compound  symmetry  system  theory  result
rhombohedral Sc8C3OS4  R-3m  -  r2SCAN  plasma energy (minimum over polarisation directions) 3.47 eV; ratio of the two largest principal plasma energies (smaller/larger) 1; solar absorptance of a flat surface 63 %; daylight transmittance at a film thickness of 10 nm 48 %; localized surface plasmon resonance quality factor −ε1/ε2 at 633 nm 0.00; reflectivity at 633 nm 28 %
rhombohedral La2PSe  R-3m  -  r2SCAN  plasma energy (minimum over polarisation directions) 3.71 eV; ratio of the two largest principal plasma energies (smaller/larger) 1; solar absorptance of a flat surface 60 %; daylight transmittance at a film thickness of 10 nm 74 %; localized surface plasmon resonance quality factor −ε1/ε2 at 633 nm 0.00; reflectivity at 633 nm 14 %
tetragonal KSrCu2Te4  I4mm  -  r2SCAN+rVV10  plasma energy (minimum over polarisation directions) 0.13 eV; ratio of the two largest principal plasma energies (smaller/larger) 1; solar absorptance of a flat surface 49 %; daylight transmittance at a film thickness of 10 nm 87 %; localized surface plasmon resonance quality factor −ε1/ε2 at 633 nm 0.00; reflectivity at 633 nm 47 %
Ti4CO5  C2/m  wavelength: 633, thickness: 10  PBEsol  plasma energy (minimum over polarisation directions) 1.68 eV; ratio of the two largest principal plasma energies (smaller/larger) 0.86; reflectivity at 633 nm 20 %; localized surface plasmon resonance quality factor −ε1/ε2 at 633 nm 0.00; color coordinate L* 52; CIE a* 4
tetragonal Ca4LaTe5  I4/m  -  r2SCAN  plasma energy (minimum over polarisation directions) 2.48 eV; ratio of the two largest principal plasma energies (smaller/larger) 0.90; solar absorptance of a flat surface 78 %; daylight transmittance at a film thickness of 10 nm 88 %; localized surface plasmon resonance quality factor −ε1/ε2 at 633 nm 0.00; reflectivity at 633 nm 15 %
hexagonal AlB2  P6/mmm  wavelength: 215, thickness: 10  r2SCAN  plasma energy (minimum over polarisation directions) 8.44 eV; ratio of the two largest principal plasma energies (smaller/larger) 0.80; spectral width of the transparent region above the lowest plasmon frequency 0.70 eV; reflectivity at 215 nm 45 %; localized surface plasmon resonance quality factor −ε1/ε2 at 215 nm 0.00; color coordinate L* 81
tetragonal Sc4TiN5  I4/mmm  -  r2SCAN  plasma energy (minimum over polarisation directions) 2.38 eV; ratio of the two largest principal plasma energies (smaller/larger) 1; solar absorptance of a flat surface 64 %; daylight transmittance at a film thickness of 200 nm 6 %; localized surface plasmon resonance quality factor −ε1/ε2 at 555 nm 0.00; reflectivity at 555 nm 28 %
BiCo2O6  P-31m  wavelength: 633, thickness: 10  r2SCAN  plasma energy (minimum over polarisation directions) 1.71 eV; ratio of the two largest principal plasma energies (smaller/larger) 0.61; reflectivity at 633 nm 21 %; localized surface plasmon resonance quality factor −ε1/ε2 at 633 nm 0.00; color coordinate L* 56; CIE a* -4
KTa2Te4  C2/m  wavelength: 1550, thickness: 10  r2SCAN  plasma energy (minimum over polarisation directions) 0.99 eV; ratio of the two largest principal plasma energies (smaller/larger) 0.53; reflectivity at 1550 nm 40 %; localized surface plasmon resonance quality factor −ε1/ε2 at 1550 nm 0.00; color coordinate L* 63; CIE a* 1
orthorhombic Ti4CuO2  Cmcm  wavelength: 633, thickness: 10  r2SCAN  plasma energy (minimum over polarisation directions) 2.70 eV; ratio of the two largest principal plasma energies (smaller/larger) 0.80; reflectivity at 633 nm 54 %; localized surface plasmon resonance quality factor −ε1/ε2 at 633 nm 0.00; color coordinate L* 79; CIE a* -1
monoclinic V6SiC3  P21/m  wavelength: 633, thickness: 10  PBEsol  plasma energy (minimum over polarisation directions) 2.18 eV; ratio of the two largest principal plasma energies (smaller/larger) 0.86; reflectivity at 633 nm 57 %; localized surface plasmon resonance quality factor −ε1/ε2 at 633 nm 0.03; color coordinate L* 79; CIE a* 0.00
ZrZn  Pm-3m  wavelength: 633, thickness: 10  r2SCAN  plasma energy (minimum over polarisation directions) 2.04 eV; ratio of the two largest principal plasma energies (smaller/larger) 1; reflectivity at 633 nm 57 %; localized surface plasmon resonance quality factor −ε1/ε2 at 633 nm 0.00; color coordinate L* 80; CIE a* -3
monoclinic Sr2Y3Te6  C2/m  -  r2SCAN+rVV10  plasma energy (minimum over polarisation directions) 2.26 eV; ratio of the two largest principal plasma energies (smaller/larger) 0.94; solar absorptance of a flat surface 74 %; daylight transmittance at a film thickness of 10 nm 73 %; localized surface plasmon resonance quality factor −ε1/ε2 at 633 nm 0.00; reflectivity at 633 nm 21 %
BaVO3  Pm-3m  -  r2SCAN  plasma energy (minimum over polarisation directions) 3.10 eV; ratio of the two largest principal plasma energies (smaller/larger) 1; solar absorptance of a flat surface 69 %; daylight transmittance at a film thickness of 10 nm 83 %; localized surface plasmon resonance quality factor −ε1/ε2 at 633 nm 0.00; reflectivity at 633 nm 15 %
La2BiO2  I4/mmm  -  r2SCAN  plasma energy (minimum over polarisation directions) 0.16 eV; ratio of the two largest principal plasma energies (smaller/larger) 1; solar absorptance of a flat surface 52 %; daylight transmittance at a film thickness of 200 nm 48 %; localized surface plasmon resonance quality factor −ε1/ε2 at 555 nm 0.00; reflectivity at 555 nm 10 %
MgHf3N4  Pm-3m  wavelength: 633, thickness: 10  PBEsol  plasma energy (minimum over polarisation directions) 6.64 eV; ratio of the two largest principal plasma energies (smaller/larger) 1; spectral width of the transparent region above the lowest plasmon frequency 0.00 eV; reflectivity at 633 nm 48 %; localized surface plasmon resonance quality factor −ε1/ε2 at 633 nm 0.63; color coordinate L* 73
orthorhombic ScNi4P3  Pnma  wavelength: 633, thickness: 10  r2SCAN  plasma energy (minimum over polarisation directions) 1.79 eV; ratio of the two largest principal plasma energies (smaller/larger) 0.67; reflectivity at 633 nm 52 %; localized surface plasmon resonance quality factor −ε1/ε2 at 633 nm 0.03; color coordinate L* 76; CIE a* 0.00
HfTi3N4  Cmmm  -  r2SCAN  plasma energy (minimum over polarisation directions) 6.78 eV; ratio of the two largest principal plasma energies (smaller/larger) 0.98; solar absorptance of a flat surface 22 %; daylight transmittance at a film thickness of 10 nm 70 %; localized surface plasmon resonance quality factor −ε1/ε2 at 633 nm 3.71; reflectivity at 633 nm 86 %
tetragonal Ta4W  I4/m  wavelength: 1064, thickness: 10  PBEsol  plasma energy (minimum over polarisation directions) 6.70 eV; ratio of the two largest principal plasma energies (smaller/larger) 0.85; reflectivity at 1064 nm 88 %; localized surface plasmon resonance quality factor −ε1/ε2 at 1064 nm 2.27; color coordinate L* 76; CIE a* 0.00
monoclinic La4GeSbTe2  P2/m  -  r2SCAN  plasma energy (minimum over polarisation directions) 2.94 eV; ratio of the two largest principal plasma energies (smaller/larger) 0.99; solar absorptance of a flat surface 66 %; daylight transmittance at a film thickness of 10 nm 46 %; localized surface plasmon resonance quality factor −ε1/ε2 at 633 nm 0.00; reflectivity at 633 nm 30 %
hexagonal Ba3O  P63/mcm  -  r2SCAN  plasma energy (minimum over polarisation directions) 1.97 eV; ratio of the two largest principal plasma energies (smaller/larger) 0.78; solar absorptance of a flat surface 64 %; daylight transmittance at a film thickness of 10 nm 65 %; localized surface plasmon resonance quality factor −ε1/ε2 at 633 nm 0.16; reflectivity at 633 nm 38 %
orthorhombic VWNi6  Pmm2  wavelength: 633, thickness: 10  r2SCAN  plasma energy (minimum over polarisation directions) 2.40 eV; ratio of the two largest principal plasma energies (smaller/larger) 0.74; reflectivity at 633 nm 63 %; localized surface plasmon resonance quality factor −ε1/ε2 at 633 nm 0.00; color coordinate L* 84; CIE a* -1
Sc2Mo  I4/mmm  wavelength: 633, thickness: 10  PBEsol  plasma energy (minimum over polarisation directions) 4.00 eV; ratio of the two largest principal plasma energies (smaller/larger) 1; reflectivity at 633 nm 52 %; localized surface plasmon resonance quality factor −ε1/ε2 at 633 nm 0.09; color coordinate L* 76; CIE a* 3
orthorhombic Y3Bi2Te  Immm  wavelength: 1550, thickness: 10  r2SCAN  plasma energy (minimum over polarisation directions) 3.68 eV; ratio of the two largest principal plasma energies (smaller/larger) 0.98; spectral width of the transparent region above the lowest plasmon frequency 0.06 eV; reflectivity at 1550 nm 85 %; localized surface plasmon resonance quality factor −ε1/ε2 at 1550 nm 3.36; color coordinate L* 67